Computed values

| Compound | System | Method | Remark | Result |
|---|---|---|---|---|
| HCOO* on Mo(110) | 1.12 nm² cell | rev-vdW-DF2 | lies above a mixture of thinner and denser layers in rev-vdW-DF2 | Φ(θ = 5.3 nm⁻²) 4.03 eV; mean Bader charge per adsorbate at 5.3 per nm² -1.04 e; Φ(θ = 8.9 nm⁻²) 5.03 eV; mean Bader charge per adsorbate at 8.9 per nm² -0.75 e |
| an adlayer of CH2CHCHCH2 on Ru(10-15) | 1.35 nm² cell | rev-vdW-DF2 | - | Φ(θ = 0.7 nm⁻²) 4.50 eV; mean Bader charge per adsorbate at 0.7 per nm² -0.36 e; Φ(θ = 1.5 nm⁻²) 4.18 eV; mean Bader charge per adsorbate at 1.5 per nm² -0.40 e; Φ(θ = 2.2 nm⁻²) 4.11 eV; mean Bader charge per adsorbate at 2.2 per nm² -0.38 e |